At the r2SCAN level, NaNi2F6 (P42nm, no. 102) shows a magnetic moment of 0.00 μB/atom.
According to PBE, Ti4FePb2 (I4/mcm, no. 140) has a magnetic moment of 0.00 μB/atom.
At the PBEsol level, Ce2YScO6 (P3m1, no. 156) (sheared by +1.5% between the [0001] and [1-100] axes) shows a magnetic moment of 0.20 μB/atom.
According to PBEsol, Fe7Mo (Im-3m, no. 229) (remark: doubtful) has a magnetic moment of 1.74 μB/atom.
At the PBE+U level, LiCoRe2O8 (C2/c, no. 15) shows a magnetic moment of 0.17 μB/atom.
According to PBE, Ru3Ir2Co (P-3m1, no. 164) (+0.75% uniaxial strain parallel to [0001]) has a magnetic moment of 0.22 μB/atom.
According to r2SCAN, CoNiSiO4 (P21/c, no. 14) has a magnetic moment of 0.00 μB/atom.
According to PBEsol, VMnP (P4/nmm) has a magnetic moment of 0.34 μB/atom.
According to r2SCAN, Mn3ZnN (Pm-3m, no. 221) (-3% (001) biaxial strain) has a magnetic moment of 1.31 μB/atom.
At the LDA level, Zr4Cr3N7 (C2/m, no. 12) ([100] axis strained by -3%, remaining dimensions unchanged) shows a magnetic moment of 0.51 μB/atom.
At the PBE+U level, Li5FeGe2O8 (C2, no. 5) shows a magnetic moment of 0.31 μB/atom.
According to PBE, Fe2Pt3Ni3 (Cmmm, no. 65) (external pressure of 5 GPa) has a magnetic moment of 1.19 μB/atom.
At the PBEsol level, TbAs (Fm-3m) (+0.5% uniaxial strain along [110]) shows a magnetic moment of 2.99 μB/atom.
According to HSE06, an atomically thin sheet of chromium thiophosphate (CrPS4) has a magnetic moment of 0.50 μB/atom.
According to PBE, Fe2RuPd2Ni3 (Pmm2, no. 25) (under biaxial strain of +1.5% in the (010) plane, other dimensions fixed) has a magnetic moment of 1.20 μB/atom.
At the PBEsol level, Cr3Fe3Ga2 (Amm2, no. 38) (at the lattice parameters of Cr3Fe3Sn2) shows a magnetic moment of 0.79 μB/atom.
At the PBE level, PdNi (P-3m1, no. 164) (-3% (0001) biaxial strain) shows a magnetic moment of 0.46 μB/atom.
According to LDA, face-centered cubic cobalt has a magnetic moment of 1.63 μB/atom. Experimentally, it has a saturation moment per atom of 1.7 μB (fcc, approximate value).
At the PBE level, Ni2InSn (Pmm2, no. 25) shows a magnetic moment of 0.00 μB/atom.
At the PBE level, η-Nb4Ni2C shows a magnetic moment of 0.00 μB/atom.
According to HSE06, RuWO5 (I4mm, no. 107) (sheared by +2.25% between the [100] and [001] axes) has a magnetic moment of 0.29 μB/atom.
According to r2SCAN, Sr2RuNbO6 (P4/mmm, no. 123) has a magnetic moment of 0.12 μB/atom.
At the PBE level, VNbS4 (P-6m2, no. 187) shows a magnetic moment of 0.16 μB/atom.
At the LDA (VWN) level, Co2Cu2InAl (P-6m2) shows a magnetic moment of 0.28 μB/atom.
According to PBE, an atomically thin sheet of FeBi2Se4 (biaxially strained in plane by +1.5%) has a magnetic moment of 0.06 μB/atom.
At the LDA (VWN) level, TiWCo4 (F-43m, no. 216) shows a magnetic moment of 0.13 μB/atom.
At the r2SCAN level, Li2AgCrF6 (P21/c, no. 14) shows a magnetic moment of 0.30 μB/atom.
According to r2SCAN, K6Mn2O5 (P42/mnm) has a magnetic moment of 0.00 μB/atom.
At the AM05 level, BaCaRu2O6 (Imm2) shows a magnetic moment of 0.31 μB/atom.
According to BLYP, Ru3Ge (Pm-3m) (remark: doubtful) has a magnetic moment of 0.20 μB/atom.
At the r2SCAN level, BaCoF4 (Cmc21, no. 36) (-0.5% (001) biaxial strain) shows a magnetic moment of 0.50 μB/atom.
At the rVV10 level, 1T-chromium diselenide shows a magnetic moment of 0.74 μB/atom.